Task: estimate the PBE0-D3(BJ) result for the gas-phase reaction Rh(EtCp)(C2H4)2 + H2 → RhH(C2H4)2 + EtCpH (remark: not checked against measurements; the saddle lies below the separated products; oxidative addition wasn't searched).
Answer: Δ‡H (one step, 298 K, from separated reactants) 156.4 kJ mol⁻¹ and ΔS^‡ of the elementary step at 298 K and 1 bar, vs. separated reactants -109 J/(mol K)